DFT results

According to r2SCAN+U, Fe7Si2O12 [#15] has an effective mass of electrons of 3.60 mₑ.
According to r2SCAN meta-GGA, CoMgCsH6 [#149] has an effective mass of electrons of 1.20 mₑ.
At the r2SCAN+rVV10 level, YPm2Na3Se6 [#12] shows an effective mass of electrons of 0.50 mₑ.
At the r2SCAN meta-GGA level, Ca2RbCs2F7 [#139] shows an effective mass of electrons of 0.52 mₑ.
At the r2SCAN+rVV10 level, C16H16CaO5S [Cmc21] shows an effective mass of electrons of 14.00 mₑ.
At the r2SCAN+rVV10 level, GaSr3P3 [#62] shows an effective mass of electrons of 0.38 mₑ.
According to r2SCAN+rVV10, Na2Cu2NpTe4 [P-1] has an effective mass of electrons of 4.50 mₑ.
According to r2SCAN meta-GGA, silicon dioxide [#58] has an effective mass of electrons of 0.57 mₑ. As measured, SiO2 (amorphous) has an electron mass of 0.5 m_e (film, tunnelling effective mass, thermally grown thin oxide, Fowler-Nordheim tunnelling).
According to r2SCAN+rVV10, TlBr2Cl [#52] has an effective mass of electrons of 0.60 mₑ.
According to r2SCAN meta-GGA, LuTlS2 [#166] has an effective mass of electrons of 0.80 mₑ.
At the r2SCAN+U level, Ni2KRb2F7 [#139] shows an effective mass of electrons of 4.50 mₑ.
At the r2SCAN+rVV10 level, Bi4Ba7O [#12] shows an effective mass of electrons of 1.20 mₑ.
At the r2SCAN+rVV10 level, C8H6Cl4CuN4 [#14] shows an effective mass of electrons of 11.00 mₑ.
According to r2SCAN+rVV10, Bi2Na2RbFr3 [#156] has an effective mass of electrons of 0.10 mₑ.
According to r2SCAN+rVV10, PtCs2I4Br2 [#139] has an effective mass of electrons of 0.42 mₑ.
At the r2SCAN+rVV10 level, PaCsBr4 [#12] shows an effective mass of electrons of 1.10 mₑ.
At the r2SCAN meta-GGA level, Na3H5Se4O16 [#2] shows an effective mass of electrons of 0.65 mₑ.
According to r2SCAN+U+rVV10, NiSeO2 [C2] has an effective mass of electrons of 1.70 mₑ.
According to r2SCAN meta-GGA, IrCu2Li2O6 [#12] has an effective mass of electrons of 3.70 mₑ.
According to r2SCAN meta-GGA, NiBaN3 [#12] has an effective mass of electrons of 5.80 mₑ.
At the r2SCAN meta-GGA level, spinel Sn3N4 [Fd-3m] shows an effective mass of electrons of 0.12 mₑ.
At the r2SCAN meta-GGA level, NpAc3O7 [#63] shows an effective mass of electrons of 13.00 mₑ.
At the r2SCAN+rVV10 level, Sr3Se2S [#71] shows an effective mass of electrons of 0.40 mₑ.
At the r2SCAN+rVV10 level, thallium tetrachlorogallate [#62] shows an effective mass of electrons of 1.30 mₑ.